Computed values

Crystal  Symmetry  Case  Functional  Result
trigonal Hf6CO2  P-31m, trigonal  -  r²SCAN  DOS near E_F (about ±0.2 eV) 0.667 states/eV per atom
PdAuIn2  P4/mmm  at 15 GPa  vdW-DF3-opt2  DOS near E_F (about ±0.2 eV) 0.236 states/eV per atom; Fermi velocity averaged over the Fermi surface 11.52 10⁵ m/s
trigonal Ge3C  P-3m1, trigonal  -  TPSS  DOS near E_F (about ±0.2 eV) 0.127 states/eV per atom
orthorhombic Al2RhRu2Ti  Cmmm, orthorhombic  -  r²SCAN+SOC  DOS near E_F (about ±0.2 eV) 0.343 states/eV per atom